Simulation summary

Within PBEsol on HSE06 geometries, N on O's site next to interstitial H in HfO2 (space group Pca21) (charge -1, spin 1/2, on the O site with 3 Hf at a mean 2.10 Å, about C1 symmetry, nucleus: O with 3 Hf at 2.02 to 2.18 Å, 3.59 Å from the atom with the most spin) (remark: this charge is never the stable one; the electron may be partly the host's own) is found to have an isotropic ¹⁷O hyperfine coupling a of -18.6 MHz, an axial ¹⁷O hyperfine coupling b (A∥ = a + 2b) of -3.85 MHz, a quadrupole coupling eQVzz/h of ¹⁷O of 1.50 MHz and a net spin on the atom (in its Voronoi cell) of 0.063 electrons.

C incorporated on the O sublattice complexed with Si incorporated on the Hf sublattice in ordered Hf0.5Zr0.5O2 (space group Pc) (polar orthorhombic phase, Hf and Zr in alternate (001) planes, charge -1, spin 1/2, on the O site with 2 Hf and 2 Zr at a mean 2.19 Å, about C1 symmetry, nucleus: O with 2 Hf at 2.07 to 2.12 Å and 1 Zr at 2.14 Å, 4.39 Å from the atom with the most spin) was studied in r2SCAN on HSE06 geometries (remark: this charge is never the stable one; in a test radical the isotropic part was over 25% off the all-electron value), where its isotropic ¹⁷O hyperfine coupling a equals -9.31 MHz and its axial ¹⁷O hyperfine coupling b (A∥ = a + 2b) equals -2.50 MHz.

Within hybrid DFT (HSE06), Be incorporated on the Ga sublattice complexed with a Ga vacancy defect in β-Ga2O3 (space group C2/m) (charge -1, spin 1/2, on the Ga site with 4 O at a mean 1.84 Å and the Ga site with 6 O at a mean 2.00 Å, about C1 symmetry, nucleus: O with 1 O at 1.30 Å and 1 Ga at 2.20 Å, with the most spin) (remark: this charge is never the stable one; the ground state is unsure) is found to have an isotropic ¹⁷O hyperfine coupling a of -46.4 MHz, an axial ¹⁷O hyperfine coupling b (A∥ = a + 2b) of -89.8 MHz, a quadrupole coupling eQVzz/h of ¹⁷O of 15.5 MHz, a field-gradient asymmetry η of 0.89, a net spin on the atom (in its Voronoi cell) of 0.515 electrons and a net s spin on the atom (in its PAW sphere) of 0.009 electrons.

Mo on Zr's site in monoclinic ZrO2 (space group P21/c) (charge +1, spin 1/2, about C1 symmetry, nucleus: O with 1 Mo at 1.88 Å and 2 Zr at 2.20 to 2.22 Å, 1.88 Å from the atom with the most spin) was studied in PBEsol on HSE06 geometries, where its isotropic ¹⁷O hyperfine coupling a equals 3.27 MHz, its axial ¹⁷O hyperfine coupling b (A∥ = a + 2b) equals -7.36 MHz, its quadrupole coupling eQVzz/h of ¹⁷O equals 2.92 MHz and its net spin on the atom (in its Voronoi cell) equals 0.037 electrons.

Ga incorporated on the Mg sublattice complexed with a Mg vacancy defect in rocksalt MgO (charge 0, spin 1/2, about Cs symmetry, nucleus: O with 5 Mg at 2.13 to 2.23 Å, with the most spin) was studied in r2SCAN on HSE06 geometries (remark: HSE06, which gave the structure, may spread the hole too far; in a test radical the isotropic part was over 25% off the all-electron value), where its isotropic ¹⁷O hyperfine coupling a equals -76.3 MHz and its axial ¹⁷O hyperfine coupling b (A∥ = a + 2b) equals -90.2 MHz.

Within DD-PBE0 on HSE06 geometries, Ir on Zn's site in wurtzite ZnO (space group P63mc) (charge +2, spin 1/2, about Cs symmetry, nucleus: O with 4 Zn at 1.94 to 1.98 Å, 3.93 Å from the atom with the most spin) (remark: sensitive to the k-mesh; rough, as it's sensitive to the k-mesh) is found to have an isotropic ¹⁷O hyperfine coupling a of -3.71 MHz and an axial ¹⁷O hyperfine coupling b (A∥ = a + 2b) of -1.15 MHz.

Within r2SCAN on HSE06 geometries, Ni incorporated on the Ti sublattice in antiferrodistortive SrTiO3 (charge -1, spin 1/2, about C1 symmetry, nucleus: O with 1 Ti at 1.84 Å, 1 Ni at 2.05 Å and 4 Sr at 2.66 to 2.76 Å, 2.05 Å from the atom with the most spin, mean of 2 alike) (remark: some of the distortion may be the host's own; in a test radical the isotropic part was over 25% off the all-electron value) is found to have an isotropic ¹⁷O hyperfine coupling a of -67.9 MHz and an axial ¹⁷O hyperfine coupling b (A∥ = a + 2b) of -13.1 MHz.

Rh on Al's site in alpha-Al2O3 (space group R-3c) (charge +2, spin 1, about C1 symmetry, nucleus: O with 3 Al at 1.88 to 2.03 Å and 1 Rh at 1.94 Å, 1.94 Å from the atom with the most spin) was studied in r2SCAN on HSE06 geometries (remark: in a test radical the isotropic part was over 25% off the all-electron value), where its isotropic ¹⁷O hyperfine coupling a equals -6.71 MHz and its axial ¹⁷O hyperfine coupling b (A∥ = a + 2b) equals -7.75 MHz.

Hf incorporated on the Si sublattice complexed with S incorporated on the O sublattice in α-quartz SiO2 (charge +1, spin 1/2, about C1 symmetry, nucleus: O with 2 Si at 1.60 to 1.62 Å, 3.05 Å from the atom with the most spin, the higher in isotropic coupling's size of 2 such) was studied in DD-PBE0 on HSE06 geometries, where its isotropic ¹⁷O hyperfine coupling a equals -2.44 MHz, its axial ¹⁷O hyperfine coupling b (A∥ = a + 2b) equals -1.82 MHz, its quadrupole coupling eQVzz/h of ¹⁷O equals -5.17 MHz and its net spin on the atom (in its Voronoi cell) equals 0.010 electrons.

Al incorporated on the Ti sublattice complexed with F incorporated on the O sublattice in anatase TiO2 (space group I41/amd) (charge +1, spin 1/2, about C1 symmetry, nucleus: O with 1 Al at 1.84 Å and 2 Ti at 1.90 to 1.98 Å, 2.65 Å from the atom with the most spin) was studied in PBEsol on HSE06 geometries (remark: a lower, rearranged state exists), where its isotropic ¹⁷O hyperfine coupling a equals -7.45 MHz, its axial ¹⁷O hyperfine coupling b (A∥ = a + 2b) equals -12.5 MHz, its quadrupole coupling eQVzz/h of ¹⁷O equals -1.09 MHz and its net spin on the atom (in its Voronoi cell) equals 0.080 electrons.

Ca incorporated on the Y sublattice in cubic Y2O3 (charge 0, spin 1/2, on the Y site with 6 O at a mean 2.28 Å, about C1 symmetry, nucleus: O with 4 Y at 2.25 to 2.33 Å, 2.84 Å from the atom with the most spin) was studied in DD-PBE0 on HSE06 geometries (remark: a lower, rearranged state exists), where its isotropic ¹⁷O hyperfine coupling a equals -6.89 MHz, its axial ¹⁷O hyperfine coupling b (A∥ = a + 2b) equals -9.35 MHz and its net spin on the atom (in its Voronoi cell) equals 0.053 electrons.